Calculated properties

## molybdenite (molybdenum disulfide) (P6_3/mmc), C_{S}-C_{S} complex, 2H polytype, at the measured lattice, charge 0, D3h symmetry, local vibrational mode: the 2nd highest of 5, shared by the defect's C and C, 2-fold degenerate
DFT-PBEsol results
harmonic wavenumber ν̃: 690 cm-1

## unsupported (-111) nanosheet comprising 6 cationic layers of m-ZrO2 (P21/c), 2×1 cell with bare faces: 1 Si substituted for Zr, 89 Å² cell, dopant layer = 2nd cation layer from the surface
r²SCAN+rVV10 results
remark: this method missed its lab check
energy of segregation from the middle of the slab (negative if exothermic): -0.127 eV per Si

## reactant complex of the gas-phase insertion TaH3Cp2 + SiHCl → TaH2(SiH2Cl)Cp2, spin multiplicity 1
PW6B95-D3(BJ)//ωB97X-D3(BJ) results
remark: not checked against measurements
ΔH_298 with respect to the isolated reactants: -110.5 kJ/mol

## reaction Cu(Me-amd)* → Cu* + Me-amd* on Al-terminated θ-CuAl2(001) precovered with 15.7 Al per nm², 1.46 nm² cell, Me-amd: N,N'-dimethylacetamidinate
RPBE//rev-vdW-DF2 results
remark: the clean surface was searched harder than the layer; the clean surface's value is doubtful
transition-state energy relative to that on the clean surface, both referenced to the gas phase: -0.16 eV

## Si vacancy near the Si3N4/Si(001) interface, 1.2 Å into Si from interface 1, site bonded to 2 N and 2 Si
TASK results
remark: one site in one model; the defect moves or rebonds away from this site; includes a wider rearrangement of the stack; its rebonding leaves an atom further out short of a bond; the same calculation in HSE06 missed its lab check
effective U for charge state -1: 0.67 eV

## reaction SiCl3OC(CH3)(CHC(CH3)(O))* → acac* + SiCl3* on Sc/Si-terminated ScSi(010) (axes c < a < b), acac: acetylacetonate
optB88-vdW//rev-vdW-DF2 results
remark: the same calculation in rev-vdW-DF2 missed its lab check; a lower, chelated state may have been missed; the path may rise further; it probably has a faster way to split; only an estimate, as no saddle converged
activation energy from the adsorbed reactant: 0.06 eV

## interstitial oxygen in amorphous indium gallium zinc oxide (In:Ga:Zn = 10:1:1), site adopting a peroxide structure at charge 0, where one O sits 2.12 Å from In and 2.15 Å from Ga, and the other 2.17 and 2.18 Å from two In, electron chemical potential at the CBM, energies relative to ½O2
DFT (r2SCAN) results
remark: a learned potential made the glass; not checked against measurements, and a related check on crystals missed; one site in one model; includes a lasting rearrangement of the glass
ΔE_f (charge -2): -0.49 eV

## gaseous LaMe, name: methyllanthanum
binary-encounter-Bethe (BEB) theory on G0W0 levels//ωB97X-D3(BJ) results
remark: not checked against measurements
k_ion (Maxwellian electrons, k_BT = 2 eV): 6e-15 m³/s
k_ion (Maxwellian electrons, k_BT = 3 eV): 2e-14 m³/s
k_ion (Maxwellian electrons, k_BT = 5 eV): 5.9e-14 m³/s
k_ion (Maxwellian electrons, k_BT = 10 eV): 1.6e-13 m³/s

## gas-phase dissociation La(NEtMe)2(OH)⁺ → La(NEtMe)2 + OH⁺
ωB97M-V//ωB97X-D3(BJ) results
remark: not checked against measurements
dissociation energy (T = 0 K): 11.92 eV

## iridium (Fm-3m), Mn_Ir-N_i pair, 108-site supercell, pair separation 3.22 Å, 2 common host neighbors, N coordinated by 4 Ir
DFT (r2SCAN) results
remark: not checked against measurements
binding energy E_b (positive values indicate an attractive interaction): 0.037 eV

## beta-silicon nitride (P6_3/m), Os_{Si}, charge +1, spin 1/2, about Cs symmetry, nucleus: Si with 4 N at 1.73 to 1.75 Å, 3.26 Å from the atom with the most spin, mean of 2 alike
hybrid DFT (HSE06) results
remark: the isotropic part lacks core polarization
²⁹Si HFC A_xx (principal value of smallest magnitude): -20.2 MHz
middle principal silicon-29 HFC value by magnitude: -20.4 MHz
silicon-29 hyperfine interaction along the principal axis of strongest coupling: -26.6 MHz

## amorphous ternary oxide containing indium and zinc in a mole ratio of 5 to 1, O atom (bonded to 4 In at 2.10 to 2.33 Å), defect-free quenched configuration #6
HSE06 on r²SCAN geometries results
remark: such values missed their lab check; a learned potential made the glass
oxygen-17 quadrupolar coupling C_Q: 3.47 MHz

## gas-phase ion-pair formation e⁻ + WO2(OtBu)2 → WO(OtBu)2⁺ + O⁻ + e⁻
ωB97M-V//ωB97X-D3(BJ) results
remark: not checked against measurements
thermodynamic threshold (T = 0 K): 12.25 eV

## zirconium carbide (Fm-3m), cleavage fracture on (111) planes, cleavage between adjacent Zr and C planes spaced 1.36 Å apart
DFT (r2SCAN) results
remark: r2SCAN probably overstates the clean faces' magnetism
decohesion stress at 1.9 Å opening without atomic relaxation: 23.5 GPa
decohesion stress at 3.6 Å opening without atomic relaxation: 1.24 GPa

## bare AlN(10-10), etch step *AlCl + HCl(g) → *AlCl-Cl + H (on 1 N), where Cl is shared with Al (HCl splitting its H-Cl bond; once the site has reacted with 1 HCl), 0.93 nm² cell
r²SCAN+rVV10 results
remark: not checked against measurements; a barrierless path may exist; a higher saddle may lie on the way; other bonds change too; the molecule first splits at other atoms; the product isn't quite the equation's; the saddle covers only a later part of the step; the saddle covers only part of the step
reverse activation energy: 0.05 eV

## C-type scandium oxide, Zr_{Sc}-Zr_{Sc} complex, lowest-energy configuration for each charge state
hybrid DFT (HSE06) results
remark: the pair may not be bound; not checked against measurements
relaxation volume in charge state +2 with the Fermi level at the valence band maximum: 4.1 Å^3
Ω_rel for q = +2 with E_F at the conduction-band minimum: 6.8 Å^3
min. slope of formation energy vs. (001) biaxial tensile strain across orientational variants of the defect, q = +2, E_F = VBM: -56 meV/%
max. slope of formation energy vs. (001) biaxial tensile strain across orientational variants of the defect, q = +2, E_F = VBM: -50 meV/%
minimum ∂E_form/∂ε over orientations, uniaxial tension along [110] with lateral relaxation, charge state +2, Fermi level at E_v: -22 meV/%
strain coefficient of the formation energy (tension positive) for uniaxial loading along [110] with free lateral relaxation, most positive over orientations, charge +2, Fermi level at E_V: -18 meV/%